## orthorhombic Zr₅Ge₂Sb [Fmmm, orthorhombic], neutral point defect Zrᵢ, 32-atom cell
DFT-r2SCAN results
density of states within about 0.4 eV of the Fermi level: 0.699 states/eV per atom

## YPb2SbO6 [C2/m], Zr substituting for Y, 1 in 4
DFT-PBEsol results
calculated widest gap near the Fermi level: 2.290 eV
calculated gap between filled and empty levels: 0.000 eV

## tetragonal In₄AlP₄Sb [I4̄m2, tetragonal], point defect Ge_{P} (next to 4 In), 1 in 12
r²SCAN+D3(BJ)-ATM+SOC results
remark: doubtful: it includes the strain energy of another functional's geometry
substitution energy: 1.23 eV

## triclinic Lu₃CuO₆ [P1̄, triclinic]
DFT-r2SCAN results
formation energy: -3.08 eV per atom